Calculated properties

one-shot HSE06 on r2SCAN+rVV10 orbitals and geometries predicts that a free-standing (100) slab of antipolar orthorhombic (Pbca) HfO2 with 6 cation layers (indexed on a 10.0 × 5.2 × 5.0 Å cell, with 2 HCl taken up on each face per 26 Å² cell) (remark: not checked against measurements; sensitive to the arrangement of H; the k-mesh can miss a band edge) has an ionisation energy (mean of both faces) of 8.66 eV, an electron affinity (mean of both faces) of 3.37 eV and a computed band gap (counting any surface states) of 5.3 eV.
HSE06 on r2SCAN+rVV10 geometries gives an isolated slab with 6 metal-atom layers built from bulk non-polar Pbcn Hf0.5Zr0.5O2 in the (010) orientation (indexed on a 4.9 × 5.7 × 5.2 Å cell, Hf and Zr in alternate planes, bare) (remark: not checked against measurements; the k-mesh can miss a band edge) an ionisation energy (face with the higher vacuum level) of 7.98 eV, an ionisation energy (face with the lower vacuum level) of 7.67 eV, an electron affinity (face with the higher vacuum level) of 2.99 eV, an electron affinity (face with the lower vacuum level) of 2.67 eV and a computed band gap (counting any surface states) of 5.0 eV.
one-shot HSE06 on r2SCAN+rVV10 orbitals and geometries predicts that a free-standing (101) film of 5 cation layers cut from tetragonal (P42/nmc) ZrO2 (indexed on a 3.6 × 3.6 × 5.2 Å cell, with 1 HCl taken up on each face per 45 Å² cell) (remark: not checked against measurements; sensitive to the arrangement of H; the k-mesh can miss a band edge) has an ionisation energy (mean of both faces) of 8.34 eV, an electron affinity (mean of both faces) of 2.92 eV and a computed band gap (counting any surface states) of 5.4 eV.
one-shot HSE06 on r2SCAN+rVV10 orbitals and geometries gives an unsupported (101) slab of rutile TiO2 (space group P42/mnm) containing 6 cation layers (2×1 cell, with 2 × (O replaced by 2 F) on each face per 50 Å² cell) (remark: not checked against measurements; the k-mesh can miss a band edge) an ionisation energy (mean of both faces) of 8.96 eV.
one-shot HSE06 on r2SCAN+rVV10 orbitals and geometries gives a free-standing (001) slab of polar orthorhombic (Pca21) HfO2 with 6 cation layers (polar axis c, 1×2 cell, with 2 × (OH⁻ added on the positive face and H⁺ added on the negative face), doped with 2 Sc for Hf and 1 O vacancy per 52 Å² cell, dopants in the outermost cation layer at the polarization's negative face) (remark: not checked against measurements; sensitive to the arrangement of H; the k-mesh can miss a band edge) an ionisation energy (polarization's positive face) of 7.48 eV, an ionisation energy (polarization's negative face) of 6.37 eV, an electron affinity (polarization's positive face) of 2.50 eV, an electron affinity (polarization's negative face) of 1.39 eV and a computed band gap (counting any surface states) of 5.0 eV.
one-shot HSE06 on r2SCAN+rVV10 orbitals and geometries gives an unsupported (110) nanosheet of 4 cation layers taken from the Pbcn polymorph of GeO2 (isostructural with α-PbO2) (indexed on a 4.3 × 5.3 × 4.8 Å cell, bare) (remark: not checked against measurements; the k-mesh can miss a band edge) an ionisation energy (mean of both faces) of 8.86 eV, an electron affinity (mean of both faces) of 5.24 eV and a computed band gap (counting any surface states) of 3.6 eV.
r2SCAN+rVV10 gives a free-standing (10-10) film of 2 cation layers cut from wurtzite (P63mc) ZnO (bare) (remark: not checked against measurements; the film left that phase as it relaxed, and what it became depends on the search; the k-mesh can miss a band edge) an ionisation energy (mean of both faces) of 5.89 eV, an electron affinity (mean of both faces) of 4.23 eV and a computed band gap (counting any surface states) of 1.7 eV.
r2SCAN+rVV10 gives a free-standing (001) slab of polar orthorhombic (Pca21) HfO2 with 6 cation layers (polar axis c, 1×2 cell, with 2 × (OH⁻ added on the positive face and H⁺ added on the negative face), doped with 2 Dy for Hf and 1 O vacancy per 52 Å² cell, dopants in the middle layers) (remark: not checked against measurements; the doped film is only metastable; sensitive to the arrangement of H; the k-mesh can miss a band edge; 4f levels left out) an ionisation energy (polarization's positive face) of 6.65 eV, an ionisation energy (polarization's negative face) of 7.05 eV, an electron affinity (polarization's positive face) of 2.36 eV, an electron affinity (polarization's negative face) of 2.75 eV and a computed band gap (counting any surface states) of 4.3 eV.